DFT results

Ag5Cu [P4/mmm]
functional: HSE06
E_f: 0.03 eV/atom

LaFeGe [I41md]
functional: r2SCAN
remark: not the ground state
E_f: -0.41 eV/atom

Ca4Si2Se7S [Pm]
functional: r2SCAN
E_f: -1.56 eV/atom

Hf5Zr3O4 [Cm]
functional: N12
E_f: -1.79 eV/atom

NaSbO2 (sodium metaantimonite) [C2/c]
functional: PBEsol+D3(BJ)
remark: doubtful: it includes the strain energy of another functional's geometry
E_f: -1.62 eV/atom

Rb2BaMgSb2 [P-4m2]
functional: r2SCAN
E_f: -0.74 eV/atom

ThSeF2 [Pmmn]
functional: r2SCAN
E_f: -3.56 eV/atom

CdGaAlSSe3 [P1]
functional: SevenNet-0 (machine-learned potential)
E_f: -0.75 eV/atom

MgTiIrGa [F-43m]
functional: RPA@r2SCAN
E_f: -0.59 eV/atom

SrLaCu2As2 [P-3m1]
functional: SCAN
remark: doubtful: it includes the strain energy of another functional's geometry
E_f: -0.98 eV/atom

Re3Si4 [I4/mmm]
functional: PET-OMat-S (machine-learned potential)
E_f: -0.28 eV/atom

V5Sn [Cmmm]
functional: LDA
remark: doubtful: it includes the strain energy of another functional's geometry
E_f: -0.03 eV/atom

HfNb2CN2 [Immm]
functional: GAM
E_f: -0.45 eV/atom

BeZnPb2As4 [I-42m]
functional: LDA
remark: doubtful: it includes the strain energy of another functional's geometry
E_f: 0.02 eV/atom

CaScZn4 [F-43m]
functional: TPSS
remark: doubtful: it includes the strain energy of another functional's geometry
E_f: -0.25 eV/atom

Sn3Ge3Se3STe2 [Cm]
functional: r2SCAN
E_f: -0.23 eV/atom

MgZn2Se2Te [P3m1]
functional: PET-OMAD-S (machine-learned potential)
E_f: -0.67 eV/atom

CsScC2S6 [R-3]
functional: PET-OMat-S (machine-learned potential)
E_f: -0.47 eV/atom

TaNb3Ru2 [Amm2]
functional: PBEsol
E_f: -0.20 eV/atom

Ac2SeSBr2 [P-4m2]
functional: PET-OMat-S (machine-learned potential)
E_f: -2.16 eV/atom

NaLuRuH6 [F-43m]
functional: PET-OMAD-S (machine-learned potential)
E_f: -0.40 eV/atom

WInO4 [C2/m]
functional: r2SCAN
E_f: -2.05 eV/atom

NaCdSb [P63/mmc]
functional: SCAN
remark: doubtful: it includes the strain energy of another functional's geometry
E_f: -0.33 eV/atom

SrFe2Sb2 [P-3m1]
functional: MS-B86bl
E_f: -0.16 eV/atom

YLu3Al4 [Im-3m]
functional: PBEsol
E_f: -0.40 eV/atom

Pb3ZnSeTe3 [Amm2]
functional: PET-OMAD-S (machine-learned potential)
E_f: -0.34 eV/atom

Ba4AlGaTe8 [Pm]
functional: r2SCAN
E_f: -1.39 eV/atom

LuLi2GaS4 [I-4]
functional: r2SCAN
E_f: -1.53 eV/atom

A15 Ta3Sn
functional: mBEEF
E_f: -0.08 eV/atom

MgPb2ZnSe4 [P-42m]
functional: LDA
remark: doubtful: it includes the strain energy of another functional's geometry
E_f: -0.51 eV/atom

Ga2B2AsBi3 [C2]
functional: r2SCAN+SOC
E_f: 0.35 eV/atom

Hf2ZrN4 [C2/m]
functional: RPA@r2SCAN
E_f: -1.69 eV/atom